At the rev-vdW-DF2 level, the dissociation step *CHCHC → *CHC + *CH on N/Rh(111) with 4.0 N atoms per nm² already on the surface (1.01 nm² surface supercell) shows a breaking C–C bond length in the transition state of 2.04 angstrom, a ν_imag of the transition state (magnitude, slab frozen) of 449 cm⁻¹, a net adsorbate charge at the transition state from Bader analysis of -0.52 e and a ZPVE correction to the forward barrier height of -0.11 eV.